Computed values

Task: estimate the r²SCAN result for TaVW3 (Cmcm).
Answer: electrons per atom (filled shells, Ta 5d) 4.1, band centre from the Fermi level (filled shells, Ta 5d) -2.31 eV, electrons per atom (filled shells, V 3d) 3.9, band centre from the Fermi level (filled shells, V 3d) -1.59 eV, electrons per atom (filled shells, W 5d) 5.0 and band centre from the Fermi level (filled shells, W 5d) -2.33 eV

Task: estimate the r²SCAN result for Pd₄YLa (F4̄3m).
Answer: mean Bader charge (La) 1.36 e, mean Bader charge (Y) 1.65 e and mean Bader charge (Pd) -0.75 e

Q: What does r²SCAN give for Ti4PdAl (P4/mmm)?
A: The shear modulus is 58.7 GPa, the Young's modulus is 154 GPa, the Poisson ratio is 0.31, the density is 5.54 g/cm³, the hydrostatic bulk modulus is 134 GPa and the universal anisotropy index is 2.2.

Q: What does r²SCAN give for Ga₂NbTi₃ (P4/mmm)?
A: The unscreened plasma energy of free electrons is 3.76 eV, the least unscreened plasma energy over polarisations is 1.86 eV, the lowest plasmon is 17.73 eV, the sunlight absorbed by an opaque piece is 42 %, the daylight through a 10 nm film is 19 % and the width of hyperbolic range is 0.00 eV.

Q: What does r2SCAN+rVV10 give for Ba₆As₂PN (P2₁/c)?
A: The electron density of states mass is 0.31 m_e, the effective density of conduction states at 300 K is 4.4e+18 per cm³, the distance to the next conduction band is 0.45 eV, the hole mass is 1.2 m_e, the hole density of states mass is 1.5 m_e and the effective density of valence states at 300 K is 4.8e+19 per cm³.

Q: What does r²SCAN give for CuMg₃Sr (Pm3̄m)?
A: The plasma frequency is 4.49 eV, the rms Fermi velocity is 6.62 ×10⁵ m/s, the resistivity times mean free path is 17.4 ×10⁻¹⁶ Ω m² and the spin polarisation of current is 35 %.

Q: What does r2SCAN+U shifted to the HSE06 gap give for Mn₂ZnCuBa₂F₁₄ (C2/c)?
A: The refractive index at long wavelengths is 1.58, the electronic permittivity is 2.50, the refractive index at 589 nm is 1.60, the birefringence at long wavelengths is 0.035, the birefringence at 589 nm is 0.034 and the Abbe number is 41.

Task: estimate the r²SCAN result for Sr3UO2(TeO3)4 (C2/c).
Answer: hole mass (at 5° from [101]) 5.5 m_e, hole mass (along b) 14 m_e and hole mass (at 25° from c) 17 m_e